DFT results

r²SCAN+rVV10 predicts that a freestanding (111)-oriented ZrO2 thin film 6 cation layers thick, cut from the ferroelectric orthorhombic Pca2_1 phase (polar axis c, with 1 × (OH⁻ added on the positive face and H⁺ added on the negative face), doped with 1 La for Zr and 1 interstitial H per 46 Å² cell, dopants in the outermost cation layer at the polarization's negative face) (remark: not checked against measurements) has a mean change on doping in the bond vectors of cation layer 1 (counted from the polarization's positive face) of 0.00 Å, a mean change on doping in the bond vectors of cation layer 2 (counted from the polarization's positive face) of 0.00 Å, a mean change on doping in the bond vectors of cation layer 3 (counted from the polarization's positive face) of 0.01 Å, a mean change on doping in the bond vectors of cation layer 4 (counted from the polarization's positive face) of 0.02 Å, a mean change on doping in the bond vectors of cation layer 5 (counted from the polarization's positive face) of 0.08 Å and a mean change on doping in the bond vectors of cation layer 6 (counted from the polarization's positive face) of 0.36 Å. r²SCAN+rVV10 gives a substrate-free ZrO2 film 6 cation layers thick, cut parallel to the (-111) plane of the monoclinic P21/c crystal (unpassivated, 44 Å² cell containing 2 Lu_Zr and 1 oxygen vacancy, dopants in the second cation layer from the surface) (remark: not checked against measurements; includes a move of the O vacancy to the surface) a mean change on doping in the bond vectors of cation layer 1 (counted from the face near the dopants) of 0.82 Å, a mean change on doping in the bond vectors of cation layer 2 (counted from the face near the dopants) of 0.37 Å, a mean change on doping in the bond vectors of cation layer 3 (counted from the face near the dopants) of 0.17 Å, a mean change on doping in the bond vectors of cation layer 4 (counted from the face near the dopants) of 0.09 Å, a mean change on doping in the bond vectors of cation layer 5 (counted from the face near the dopants) of 0.05 Å and a mean change on doping in the bond vectors of cation layer 6 (counted from the face near the dopants) of 0.04 Å.